Computed values

compound	case	theory	remark	result
free-standing ZrO2 slab (parent phase: polar orthorhombic Pca21, orientation: (101), cation layers: 8)	polar axis along c, under -1.5% biaxial strain, 1 OH⁻ adsorbed on the positive surface and 1 H⁺ on the negative surface per 36 Å² cell	r2SCAN+rVV10	not checked against measurements	eff. coordination no., cation layer 7 from the positive-polarization side 6.4; eff. coordination no., cation layer 8 from the positive-polarization side 5.1
unsupported (101) thin film of polar orthorhombic HfO2 (space group Pmn21) with a thickness of 8 metal-atom layers	indexing cell: 3.4 × 5.1 × 3.8 Å, surfaces: bare, face naming: by as-cut polarization	r2SCAN+rVV10	not checked against measurements; the film left that phase as it relaxed, and what it became depends on the search	eff. coordination no., cation layer 7 from the positive-polarization side 6.1; eff. coordination no., cation layer 8 from the positive-polarization side 5.1
freestanding Hf0.5Zr0.5O2 membrane with (001) faces and 8 cation layers, derived from the monoclinic P21/c polymorph	alternating Hf/Zr atomic layers, clean surfaces	r2SCAN+rVV10	not checked against measurements	effective CN in cation plane 7, counted from the surface of higher vacuum energy 6.3; effective CN in cation plane 8, counted from the surface of higher vacuum energy 4.9